DFT results

ZnHgSe2 (space group Cm) | SevenNet-0+D3(BJ) (machine-learned potential) | Debye characteristic temperature from elastic data 156.9 K